First-principles data

Within RPBE + transition-state theory with a kT/h prefactor, a C₃≡Si• centre near the nitrided SiO₂/4H-SiC interfaces on the polar faces (0.7 Å into the 4H-SiC from interface 1, the Si face, (0001), of 4H-SiC against nitrided SiO2, total charge 0, reaction: Si• + HF → Si-F + H) (remark: one path at one site in one model; the products have a lower arrangement; not checked against measurements) is found to have a base-10 logarithm of the reverse rate constant (s⁻¹) including zero-point energy at 125 °C of 2.4 and a base-10 logarithm of the reverse rate constant (s⁻¹) including zero-point energy at 400 °C of 6.9.